{"formula": "perovskite (SrTiO3)_4 containing 1 Sr-site La and 1 Ti-site Al", "case": "most stable configuration found, (001)-oriented film, +3% in-plane biaxial strain, P1 symmetry", "xc": "DFT-PBEsol", "remark": "not checked against measurements; for one orientation of the dopants", "elastic strain energy relative to the stress-free state [meV per formula unit]": 99.3, "in-plane stress (σxx + σyy)/2 (tensile positive) [GPa]": 7.7}
{"formula": "anatase-type TiO2", "case": "epitaxial (112) film, +0.5% in-plane biaxial strain, C2/c symmetry", "xc": "DFT-PBEsol", "remark": "not checked against measurements", "elastic strain energy relative to the stress-free state [meV per formula unit]": 1.3, "in-plane stress (σxx + σyy)/2 (tensile positive) [GPa]": 1.1}
{"formula": "TiO2 in its rutile form", "case": "(001) film, in-plane strain 25% of that for full clamping to MoO2, space group I212121", "xc": "DFT (LDA)", "remark": "not checked against measurements; its symmetry isn't settled", "elastic strain energy relative to the stress-free state [meV per formula unit]": 15.5, "in-plane stress (σxx + σyy)/2 (tensile positive) [GPa]": 5.3, "in-plane biaxial strain (tensile positive) [%]": 1.44}
{"formula": "rutile TiO2 with 2 Ti replaced by La and 1 oxygen vacancy in a supercell of 8 formula units", "case": "most stable configuration found, (001)-oriented film, 0% in-plane biaxial strain, P1 symmetry", "xc": "r²SCAN+rVV10", "remark": "not checked against measurements; the rutile cell is partly reconstructed", "elastic strain energy relative to the stress-free state [meV per formula unit]": 0.0, "in-plane stress (σxx + σyy)/2 (tensile positive) [GPa]": 0.0}